With r2SCAN+rVV10//rev-vdW-DF2, we obtain for CH3 adsorbed on Si-terminated ZrSi2(021) (axes c < a < b) (remark: the same calculation in rev-vdW-DF2 missed its lab check on binding energies) a harmonic free energy of adsorption at 10 Pa and 200 °C of -1.54 eV, a harmonic free energy of adsorption at 10 Pa and 300 °C of -1.29 eV and a harmonic free energy of adsorption at 10 Pa and 400 °C of -1.05 eV.
Calculations on Mo(CH2CHCH2)Cp(CO)2 adsorbed on Mo(111) with optB88-vdW//rev-vdW-DF2 (remark: the same calculation in rev-vdW-DF2 missed its lab check on binding energies; some starts fell apart, so it may be short-lived) yield a harmonic free energy of adsorption at 10 Pa and 200 °C of -2.18 eV, a harmonic free energy of adsorption at 10 Pa and 300 °C of -1.84 eV and a harmonic free energy of adsorption at 10 Pa and 400 °C of -1.51 eV.
With optB88-vdW//rev-vdW-DF2, we obtain for AlCl2F on the mixed aluminum/cobalt-terminated CoAl (110) surface (remark: the same calculation in rev-vdW-DF2 missed its lab check on binding energies; some starts fell apart, so it may be short-lived) a harmonic free energy of adsorption at 10 Pa and 200 °C of -0.73 eV, a harmonic free energy of adsorption at 10 Pa and 300 °C of -0.47 eV and a harmonic free energy of adsorption at 10 Pa and 400 °C of -0.21 eV.
With optB88-vdW//rev-vdW-DF2, we obtain for N<sub>2</sub> on Ni(111) (remark: the same calculation in rev-vdW-DF2 missed its lab check on binding energies) a harmonic free energy of adsorption at 10 Pa and 200 °C of 0.55 eV, a harmonic free energy of adsorption at 10 Pa and 300 °C of 0.76 eV and a harmonic free energy of adsorption at 10 Pa and 400 °C of 0.98 eV.
Calculations on SiHF3 adsorbed on Si-terminated CoSi2(111) with optB88-vdW//rev-vdW-DF2 (remark: the same calculation in rev-vdW-DF2 missed its lab check on binding energies) yield a harmonic free energy of adsorption at 10 Pa and 200 °C of 0.83 eV, a harmonic free energy of adsorption at 10 Pa and 300 °C of 1.04 eV and a harmonic free energy of adsorption at 10 Pa and 400 °C of 1.25 eV.
Calculations on NHNH on Ir(111) with optB88-vdW//rev-vdW-DF2 (remark: the same calculation in rev-vdW-DF2 missed its lab check on binding energies) yield a harmonic free energy of adsorption at 10 Pa and 200 °C of -0.75 eV, a harmonic free energy of adsorption at 10 Pa and 300 °C of -0.49 eV and a harmonic free energy of adsorption at 10 Pa and 400 °C of -0.23 eV.
Calculations on Al(C2H5)2Cl adsorbed on Al-terminated RuAl(100) with rev-vdW-DF2 (remark: this method missed its lab check on binding energies) yield a harmonic free energy of adsorption at 10 Pa and 200 °C of -0.48 eV, a harmonic free energy of adsorption at 10 Pa and 300 °C of -0.18 eV and a harmonic free energy of adsorption at 10 Pa and 400 °C of 0.11 eV.
With r2SCAN+rVV10//rev-vdW-DF2, we obtain for single-atom I adsorbate on the mixed Al+Ir termination of IrAl(110) (remark: the same calculation in rev-vdW-DF2 missed its lab check on binding energies) a harmonic free energy of adsorption at 10 Pa and 200 °C of -2.09 eV, a harmonic free energy of adsorption at 10 Pa and 300 °C of -1.89 eV and a harmonic free energy of adsorption at 10 Pa and 400 °C of -1.68 eV.